First-principles data

We ran r²SCAN on an O atom (bonded to 2 In and 1 Ga; 2.90 Å from the defect) at an O vacancy holding one H (charge +1; as H on metal; the missing O was bonded to 1 In, 2 Ga and 1 Zn; nearest metals Ga at 1.8 Å, Zn at 2.1 Å, In at 2.3 Å, Ga at 2.3 Å and Ga at 3.4 Å) in InGaZnO4 (amorphous) (remark: not checked against measurements; a learned potential made the glass; without the cell's charged background, about 0.2 eV higher per unit of positive charge; with the core hole its sign may differ) and found that its initial-state O 1s binding-energy shift (relative to its element's mean in the defect-free film) is -0.09 eV and its initial-state O 1s binding-energy shift (relative to the same atom without the defect) is 0.07 eV.